First-principles data

1. Rb2TlBi3 (P-3m1): r²SCAN+rVV10 volumetric mass density 6.75 g/cm3, energy above the convex hull of competing phases 56 meV atom⁻¹, cohesive energy 2.25 eV per atom, DOS at the Fermi level 0.034 per eV per atom
2. Sr₃AgHBrF₃ (Imm2): HSEsol E_f -2.50 eV per atom